Calculated properties

NaGe3SbTe5 (space group Cm) was studied in r²SCAN+rVV10, where its bulk modulus B equals 31 GPa.
Within r2SCAN, B2 HfOs is found to have a bulk modulus B of 236 GPa.
Within r²SCAN+rVV10, B3 beryllium telluride is found to have a bulk modulus B of 61 GPa. As measured, BeTe (F-43m) has a bulk modulus of 66.8 GPa.
Ti6GaSb (space group Amm2) was studied in r2SCAN, where its bulk modulus B equals 121 GPa.
Within r²SCAN+rVV10, AuN₄Sr₈ (space group R3̄m) is found to have a bulk modulus B of 35 GPa.
Within r²SCAN+U, Cr2GeO6 (space group P42/mnm) is found to have a bulk modulus B of 250 GPa.
Within r²SCAN+rVV10, TeSeBr (space group P-1) is found to have a bulk modulus B of 13 GPa.
Within r²SCAN+rVV10, Ca<sub>4</sub>LaTe<sub>5</sub> (space group I4/m, no. 87) is found to have a bulk modulus B of 45 GPa.
Within r2SCAN, palladium(II) selenide (space group P4<sub>2</sub>/m, no. 84) is found to have a bulk modulus B of 103 GPa.
Er<sub>4</sub>CdS<sub>2</sub> (space group Cmcm, no. 63) was studied in r2SCAN, where its bulk modulus B equals 80 GPa.
Within r²SCAN+rVV10, wurtzite-stannite Cu<sub>2</sub>HgSiS<sub>4</sub> is found to have a bulk modulus B of 84 GPa.
Within r2SCAN, Mg<sub>2</sub>PtGa (space group P6<sub>3</sub>/mmc, no. 194) is found to have a bulk modulus B of 97 GPa.
ScTa<sub>2</sub>Al<sub>4</sub> (space group I4/mmm, no. 139) was studied in r2SCAN, where its bulk modulus B equals 132 GPa.
PbMnO(BO<sub>3</sub>) (space group Pnma, no. 62) was studied in r2SCAN, where its bulk modulus B equals 65 GPa.
PrTi<sub>2</sub>Ir<sub>2</sub> (space group I4/mmm, no. 139) was studied in r2SCAN, where its bulk modulus B equals 148 GPa.
AlCrO<sub>3</sub> (space group R-3, no. 148) was studied in r²SCAN+U, where its bulk modulus B equals 244 GPa.
HfAg<sub>3</sub> (space group P4/mmm, no. 123) was studied in r²SCAN+D4, where its bulk modulus B equals 111 GPa.
Within r2SCAN, V-phase Sc<sub>2</sub>AlSi<sub>2</sub> is found to have a bulk modulus B of 108 GPa.
Within r²SCAN+rVV10, Bi<sub>4</sub>CdSe<sub>7</sub> (space group P-3m1, no. 164) is found to have a bulk modulus B of 37 GPa.
Ta7W5 (space group Cmmm) was studied in r2SCAN, where its bulk modulus B equals 244 GPa.
Within r2SCAN, Fe<sub>12</sub>SiB<sub>5</sub> (space group I422, no. 97) is found to have a bulk modulus B of 229 GPa.
Within r2SCAN, Ba<sub>5</sub>ScO<sub>6</sub> (space group C2/m, no. 12) is found to have a bulk modulus B of 84 GPa.
Ir<sub>3</sub>Si (space group I4/mcm, no. 140) was studied in PBEsol, where its bulk modulus B equals 329 GPa.
beta1-Cu<sub>3</sub>Al (space group Fm-3m, no. 225) was studied in r2SCAN, where its bulk modulus B equals 152 GPa.